Simulation summary

Task: estimate the PBEsol result for the point defect v_Al (q = 0) in Al2Ni2RhIrTi2 (P-4m2, tetragonal) (32-atom cell, from the pure elements).
Answer: E_f 3.1 eV

Q: What does HSE06 give for the (100) surface of Rb2OsCl4Br2 (I4/mmm) (10.7 Å film)?
A: The maximum spin magnetic moment on a single atom is 1.640 μB.